DFT results

1. Bi3Os2ReO11 (space group Pnnn), (100) surface: DFT (r2SCAN) E_vac − E_F 4.3 eV